Relaxed structures from a DFT study of a free-standing 1.3 nm diameter [100] nanowire of HfSi2 (Cmcm); 30 atoms per repeat

They can include metastable forms, forms that only their symmetry keeps from distorting, and reference structures, such as a clean host or a free molecule. Many lattices were held, and may come from another functional.

A wire (10 Hf and 20 Si atoms), relaxed in PBEsol:
30
Lattice="3.6583 0 0 0 23.3 0 0 -11.65 20.1784" pbc="T F F"
Si 0 7.193 4.565
Si 1.829 5.384 4.971
Si 0 3.749 5.368
Si 1.829 8.335 5.675
Hf 0 5.936 7.146
Hf 0 2.048 7.378
Si 1.829 3.963 7.543
Hf 0 9.571 7.459
Si 1.829 7.71 8.038
Si 1.829 0.199 8.153
Si 1.829 11.402 8.341
Si 1.829 5.724 9.316
Si 1.829 2.22 9.425
Si 1.829 9.426 9.659
Hf 0 4.005 10.101
Hf 0 0.434 10.168
Hf 0 7.537 10.164
Hf 0 11.167 10.357
Si 0 2.182 12.205
Si 1.829 3.966 12.188
Si 0 5.735 12.226
Si 1.829 0.451 12.267
Si 1.829 7.51 12.256
Si 0 9.331 12.325
Si 1.829 11.058 12.447
Hf 1.829 2.26 14.232
Hf 1.829 5.708 14.317
Hf 1.829 9.152 14.34
Si 0 3.892 14.993
Si 0 7.5 15.055

A wire (10 Hf and 20 Si atoms), relaxed in r2SCAN:
30
Lattice="3.6583 0 0 0 23.3 0 0 -11.65 20.1784" pbc="T F F"
Si 0 7.149 4.475
Si 1.829 5.33 4.886
Si 0 3.724 5.29
Si 1.829 8.255 5.656
Hf 0 5.963 7.068
Hf 0 2.043 7.332
Hf 0 9.611 7.445
Si 1.829 3.969 7.482
Si 1.829 7.73 8.011
Si 1.829 0.199 8.149
Si 1.829 11.436 8.359
Si 1.829 5.733 9.241
Si 1.829 2.238 9.371
Si 1.829 9.436 9.614
Hf 0 4.02 10.086
Hf 0 0.456 10.174
Hf 0 7.541 10.161
Hf 0 11.159 10.391
Si 0 2.184 12.222
Si 1.829 3.987 12.19
Si 0 5.742 12.234
Si 1.829 0.475 12.305
Si 1.829 7.503 12.261
Si 0 9.325 12.357
Si 1.829 11.035 12.511
Hf 1.829 2.326 14.263
Hf 1.829 5.71 14.361
Hf 1.829 9.089 14.391
Si 0 3.9 15.161
Si 0 7.483 15.227
